With r2SCAN meta-GGA, we obtain for ordered Ta0.75Nb0.25 (Fm-3m) (remark: doubtful: it includes the strain energy of another functional's geometry) a mixing energy relative to Nb and Ta in the Im-3m structure of 2.840 meV atom⁻¹.